Calculated properties

TiSi (Pnma), Re_{Si} center | DFT-r2SCAN | Bader charge of Re: -1.64 e | magnetic moment of Re: 0 μB | relaxation volume: 6.8 Å³ | shortest Re-Si distance: 2.48 Å | shortest Re-Ti distance: 2.50 Å